Calculated properties

Q: What does r²SCAN give for BaAu4In (#12)?
A: The calculated energy gap including spin-orbit interaction is 0.00 eV.

Q: What does r²SCAN give for Y2AgZn4Ga3 (P-4m2)?
A: The N_4d(E_F) of Y in states/(eV·Y atom) is 0.66, the N_4d(E_F) of Ag in states/(eV·Ag atom) is 0.057, the N_3d(E_F) of Zn in states/(eV·Zn atom) is 0.011, the N_4s(E_F) of Ga in states/(eV·Ga atom) is 0.022 and the N_4p(E_F) of Ga in states/(eV·Ga atom) is 0.32.

Q: What does r²SCAN+SOC give for TlCaMnBr5 (#15)?
A: The MAE/V is 0.039 MJ/m³ and the E_MCA is 0.066 meV per magnetic atom.

Task: estimate the r²SCAN+U result for CaFeSi2O6 (P-1).
Answer: net magnetic moment μ 0.40 Bohr magnetons per atom

Q: What does r²SCAN+rVV10 shifted to the HSE06 gap give for KLi2BiCl6 (R-3)?
A: The energy at which direct absorption first reaches 1 per micrometre is 4.84 eV, the calculated absorption edge offset above E_g is 0.04 eV, the energy at which direct absorption first reaches 10 per micrometre is 4.97 eV, the optical absorption coefficient for vertical transitions at a wavelength of 589 nm is 0.00 per μm and the theoretical maximum power conversion efficiency of a 0.5 μm thick solar cell from direct absorption is 0.0 %.

Q: What does r²SCAN give for NiGa (#191)?
A: The CIELAB lightness is 82, the CIELAB a* (+ red, − green) is 2, the CIELAB b* is 8 and the C* value in CIELAB color space is 8.

Task: estimate the r²SCAN+U shifted to the HSE06 gap result for Sr3Sn2MoO9 (#12).
Answer: refractive index at 589 nm for light polarized at 26° to a 2.04, refractive index (589 nm, 27° from c) 2.11 and refractive index along the b axis at 589 nm 2.11

Task: estimate the r²SCAN result for KSrBO3 (#194).
Answer: effective mass of conduction electrons within the a–b plane 0.66 m_e and electron m* (∥ c) 0.38 m_e

Task: estimate the r²SCAN+SOC result for CsYCdS3 (#63).
Answer: SOC-induced valence-band spin splitting 0.00 meV, α (VB spin splitting) 0.00 eV Å, spin-orbit-induced spin splitting in the conduction band 0.00 meV and conduction band spin splitting parameter α_c 0.00 eV Å

Q: What does r²SCAN shifted to the HSE06 gap give for EuHfO3Cl (#12)?
A: The static refractive index n(0) is 1.90, the clamped-ion dielectric permittivity ε(∞) is 3.60, the RI at 589 nm is 1.95, the Δn(λ → ∞) is 0.090, the double refraction for 589 nm light is 0.127 and the Abbe number is 17.

Task: estimate the r²SCAN result for La2Au4ZnBi (#164).
Answer: ε_2 at 3 eV excluding the intraband (Drude) term 11 and ε_2 at 5 eV excluding the intraband (Drude) term 5.8

Task: estimate the HSE06 result for TlGeIO6 (#149).
Answer: calculated direct gap E_g^dir 3.23 eV, calculated energy gap including spin-orbit interaction 2.98 eV and calculated min. direct gap (incl. SOC) 3.22 eV

Task: estimate the r²SCAN result for Ni10Ga6B (P-31m).
Answer: volume-specific absorption cross-section σ_abs/V of a small sphere in H₂O (400–700 nm) 18 μm²/μm³ and volume-specific absorption cross-section σ_abs/V of a small sphere in H₂O (700–1350 nm) 6.0 μm²/μm³

Q: What does r²SCAN give for Sc3ZrAg2 (#123)?
A: The ε_2 at 3 eV excluding the intraband (Drude) term is 9.6 and the ε_2 at 5 eV excluding the intraband (Drude) term is 5.0.

Q: What does r²SCAN give for NaSn5 (#113)?
A: The number of electrons in occupied 5s states per Sn atom is 1.5, the band center ε_5s − E_F of occupied Sn states is -7.41 eV, the number of electrons in occupied 5p states per Sn atom is 2.6 and the band center ε_5p − E_F of occupied Sn states is -2.90 eV.

Task: estimate the r²SCAN+U result for KFeGe2O6 (#15).
Answer: nearest-neighbour Ge–O distance 1.73 angstrom, nearest-neighbour Fe–O distance 1.98 angstrom and nearest-neighbour K–O distance 2.65 angstrom